First-principles data

* HfTaS2Se2 (Cm), sheet, 2 layers: r²SCAN+rVV10 calculated band gap 0.0 eV
* GdMn2Si2 (I4/mmm): HSE03 magnetic moment 2.8 μB/atom [experiment: saturation moment per atom 0.874 μB (ThCr2Si2 type, powder, 4.2 K, at 20 kOe, Faraday method)]
* MgMnP(100) surface (P4/nmm, tetragonal), d_slab = 3.7 Å: r²SCAN+SOC density of states within about 0.2 eV of the Fermi level 0.163 states/eV per atom, largest spin moment on one atom 4.006 μB, largest orbital moment on one atom, in size 0.008 μB
* AuAg2 (I4/mmm, tetragonal), copper incorporated on the silver sublattice (CuAg), 1/18 substitution: PET-OMat-S (machine-learned potential) substitution energy 0.3 eV
* ZrNb2Si2C5 (P3m1, trigonal), arsenic incorporated on the carbon sublattice (AsC) (next to 4 Nb), 1/20 substitution: r²SCAN+SOC density of states within about 0.4 eV of the Fermi level 0.238 states/eV per atom
* Mg2La3In (P4/mmm), (101) surface, 14.8 Å film: HISS calculated band gap 0.0 eV
* ScIn3Ga2N6 (P3m1), neutral Sc-on-Ga antisite (site 1 of 2), 36-atom cell, from the pure elements: PET-OMat-S (machine-learned potential) formation energy -2.6 eV
* LuBi2O4At (P4/mmm, tetragonal), magnesium incorporated on the bismuth sublattice (MgBi), 1/8 substitution: r²SCAN+rVV10 calculated widest gap near the Fermi level 1.242 eV, calculated gap between filled and empty levels 0.000 eV
* SrZrSbAsO8 (Cm): TM calculated band gap 2.8 eV
* Ni4AgIn (F-43m, cubic), cobalt incorporated on the nickel sublattice (CoNi), 1/16 substitution: hybrid DFT (HSE06) density of states within about 0.4 eV of the Fermi level 0.328 states/eV per atom, spin polarisation near the Fermi level -12.50 %, net spin moment of the cell 10.9 μB, largest spin moment on one atom 1.874 μB
* Ca2RhPt3Si4 (C222, orthorhombic), scandium incorporated on the calcium sublattice (ScCa), 1/6 substitution: DFT (r2SCAN) density of states within about 0.4 eV of the Fermi level 0.363 states/eV per atom
* TiRu3Al2, (010)-oriented slab, ≈13-Å-thick layer, film plane {110} in the underlying cubic frame, outermost Al exchanged for Ga: hybrid DFT (HSE06) density of states within about 0.2 eV of the Fermi level 0.464 states/eV per atom
* AgZnIn (P3m1, trigonal), cadmium incorporated on the indium sublattice (CdIn), 1/9 substitution: DFT (r2SCAN) lattice constant a 3.114 Å, lattice constant c 6.745 Å, mean distance from the doped site to its 12 nearest neighbours 3.020 Å, change in volume per atom -0.717 %
* Sr3Ca4 (I4/mmm), neutral Ca vacancy (next to 8 Ca and 6 Sr), 35-atom cell: HISS density of states within about 0.4 eV of the Fermi level 1.017 states/eV per atom
* NiAl5 (P4/mmm), (110) surface, 3.9 Å film: DFT (r2SCAN) surface energy 1.3 J/m2
* Sr3Si2As4(001) surface (C2/c, monoclinic), d_slab = 9.3 Å: mBEEF ionization potential 4.4 eV
* Ba2AuO2I (R-3m), (11-20) surface, 8.7 Å film: MACE-MPA-0 (machine-learned potential) surface energy 0.4 J/m2
* ordered Ba0.5Sr0.125Ca0.375 (P4/mmm, tetragonal): r²SCAN+D3(BJ) density of states within about 0.4 eV of the Fermi level 1.512 states/eV per atom
* LaTaGe (P4/nmm, tetragonal): DFT (r2SCAN) volume 23 Å³/atom
* Ca3La2(11-20) surface (R-3m, rhombohedral), d_slab = 5.6 Å: DFT (r2SCAN) mean distance to the nearest neighbour 3.548 Å, distance between the film's outermost nuclei 3.796 Å, shortest distance between two atoms 3.132 Å
* MgLa3Zn4(10-10) surface (R-3m, rhombohedral), d_slab = 7.3 Å: DFT (PBEsol) work function 3.1 eV
* Al2Si2P3Br3 (P31m, trigonal), isolated sheet, 2-layer-thick film: DFT (LDA) (remark: doubtful) ionization potential 6.4 eV
* Ru2Ir3Zn (P4/mmm, tetragonal), manganese incorporated on the ruthenium sublattice (MnRu), x_Mn = 12.5%: DFT (r2SCAN) density of states within about 0.4 eV of the Fermi level 0.786 states/eV per atom, spin polarisation near the Fermi level 7.72 %, net spin moment of the cell 2.133 μB, largest spin moment on one atom 3.366 μB
* Ni8SnAs2(100) surface (P-1, triclinic), d_slab = 8.2 Å: vdW-DF3-opt1 density of states within about 0.2 eV of the Fermi level 0.801 states/eV per atom